Simulation summary

Calculations on CdVO3Cl (C2/m) with r2SCAN+rVV10 yield a shear modulus of 37 GPa and a modulus of elasticity in tension of 97 GPa.
Calculations on TiBeGe (Pnma) with r²SCAN yield a shear modulus of 104 GPa and a modulus of elasticity in tension of 248 GPa.
Calculations on FeWB (Pnma, no. 62) with GGA-PBE yield a shear modulus of 165.7 GPa and a modulus of elasticity in tension of 422 GPa.
Calculations on Mo<sub>3</sub>Sn<sub>2</sub>O<sub>8</sub> (R3m, no. 160) with r2SCAN+rVV10 yield a shear modulus of 33 GPa and a modulus of elasticity in tension of 82 GPa.